At the DFT (r2SCAN) level, an excess La atom in non-crystalline WO3 (q = +3, ensemble mean over amorphous models, lowest-energy site in each) (remark: this method missed its lab check; a learned potential made the glass) shows a NN distance around La of 2.33 Å.